{"formula": "orthorhombic NbSn₅", "sg": "Pmma", "case": "neutral point defect V_Sn (8-fold site), 24-atom host supercell, Sn-rich regime", "xc": "PBEsol", "E_form [eV]": 1.31}
{"formula": "orthorhombic Hf₃MnN", "sg": "Cmcm", "case": "neutral point defect V_Mn, 30-atom supercell, elemental reference states", "xc": "HSE06", "remark": "doubtful: it includes the strain energy of another functional's geometry", "E_form [eV]": -0.59}
{"formula": "HfZr2N3", "sg": "P-6m2", "case": "neutral Zr vacancy (site 2 of 3), 48-atom cell, from the pure elements", "xc": "r²SCAN", "E_form [eV]": 4.21}
{"formula": "orthorhombic Sc₃In₂GaN₆", "sg": "Amm2", "case": "neutral point defect V_Sc (site 3 of 3), 24-atom supercell, elemental reference states", "xc": "PBEsol", "E_form [eV]": 9.25}
{"formula": "KMg4Sb3", "sg": "P4/mmm", "case": "neutral Sb-on-Mg antisite, 32-atom cell, from the pure elements", "xc": "PET-OMat-S (machine-learned potential)", "E_form [eV]": 1.77}
{"formula": "Co7Ni5", "sg": "Pmm2", "case": "neutral Co vacancy (site 5 of 5), 36-atom cell, Co-rich", "xc": "HSE06", "remark": "doubtful: it includes the strain energy of another functional's geometry", "E_form [eV]": 0.96}
{"formula": "TiGe3O8", "sg": "P2/m", "case": "neutral Ge-on-Ti antisite, 48-atom cell, from the pure elements", "xc": "PET-OMat-S (machine-learned potential)", "E_form [eV]": 4.42}
{"formula": "triclinic Ti₅N₂", "sg": "P-1", "case": "neutral point defect V_Ti (site 1 of 3), 28-atom host supercell, N-rich regime", "xc": "r²SCAN", "E_form [eV]": 2.09}
{"formula": "WMo2Ru5", "sg": "Fmm2", "case": "neutral Ru-on-Mo antisite, 32-atom cell, from the pure elements", "xc": "HSE06", "remark": "doubtful: it includes the strain energy of another functional's geometry", "E_form [eV]": -0.14}
{"formula": "tetragonal LaFeCoB₂", "sg": "I-4m2", "case": "neutral point defect V_Fe, 25-atom supercell, elemental reference states", "xc": "HSE06", "remark": "doubtful: it includes the strain energy of another functional's geometry", "E_form [eV]": 2.30}
{"formula": "monoclinic LaZrTaN₃", "sg": "P2₁/m", "case": "neutral point defect La_Zr, 24-atom supercell, elemental reference states", "xc": "HSE06", "remark": "doubtful: it includes the strain energy of another functional's geometry", "E_form [eV]": 1.97}
{"formula": "triclinic MgAuF₅", "sg": "P-1", "case": "neutral point defect V_F (site 2 of 3), 28-atom supercell, elemental reference states", "xc": "SevenNet-0 (machine-learned potential)", "E_form [eV]": 2.14}
{"formula": "KNaHgTe2", "sg": "I-4m2", "case": "neutral K vacancy, 25-atom cell, from the pure elements", "xc": "MACE-MPA-0 (machine-learned potential)", "E_form [eV]": 2.11}
{"formula": "PtGe2", "sg": "P-1", "case": "neutral Pt-on-Ge antisite (site 1 of 2), 36-atom cell, Ge-rich", "xc": "r²SCAN", "E_form [eV]": 1.77}
{"formula": "rhombohedral CaBi₂RuO₆", "sg": "R3", "case": "neutral point defect V_Bi (site 1 of 2), 30-atom supercell, elemental reference states", "xc": "SevenNet-l3i5 (machine-learned potential)", "E_form [eV]": 1.92}
{"formula": "tetragonal Ta₂FeIr₂NiZn₂", "sg": "P-4m2", "case": "neutral point defect V_Ni, 32-atom supercell, elemental reference states", "xc": "BEEF-vdW", "remark": "doubtful: it includes the strain energy of another functional's geometry", "E_form [eV]": 1.57}
{"formula": "tetragonal MgYPd₅P₂", "sg": "P4/mmm", "case": "neutral point defect Oᵢ, 36-atom supercell, elemental reference states", "xc": "SevenNet-0 (machine-learned potential)", "E_form [eV]": -0.48}
{"formula": "trigonal CaMg₂PAs", "sg": "P3m1", "case": "neutral point defect Asᵢ, 30-atom supercell, elemental reference states", "xc": "BEEF-vdW", "remark": "doubtful: it includes the strain energy of another functional's geometry", "E_form [eV]": 3.15}
{"formula": "rhombohedral RbKSr₂I₆", "sg": "R3", "case": "neutral point defect V_Sr (site 2 of 2), 30-atom supercell, elemental reference states", "xc": "HSE06", "remark": "doubtful: it includes the strain energy of another functional's geometry", "E_form [eV]": 7.75}
{"formula": "monoclinic La₆GeBi₂Te₃", "sg": "C2/m", "case": "neutral point defect Ge_Bi, 36-atom supercell, elemental reference states", "xc": "r²SCAN+rVV10", "remark": "doubtful: it includes the strain energy of another functional's geometry", "E_form [eV]": 0.40}
{"formula": "Ta4Nb2C3", "sg": "P31m", "case": "neutral Nb interstitial, 27-atom cell, from the pure elements", "xc": "HSE06", "remark": "doubtful: it includes the strain energy of another functional's geometry", "E_form [eV]": 8.07}
{"formula": "triclinic AuCuNi₃Sn₂", "sg": "P1", "case": "neutral point defect Sn_Au, 35-atom supercell, elemental reference states", "xc": "r²SCAN", "E_form [eV]": -0.31}
{"formula": "triclinic ordered Hf₀.₅Ti₂.₅N₂", "sg": "P-1", "case": "neutral point defect V_Ti (site 2 of 3), 30-atom supercell, elemental reference states", "xc": "r²SCAN+SOC", "remark": "doubtful: it includes the strain energy of another functional's geometry", "E_form [eV]": 3.05}
{"formula": "trigonal MgHg₂Zn₅S₈", "sg": "P3m1", "case": "neutral point defect V_Hg (site 1 of 2), 48-atom supercell, elemental reference states", "xc": "LDA", "remark": "doubtful: it includes the strain energy of another functional's geometry", "E_form [eV]": 2.51}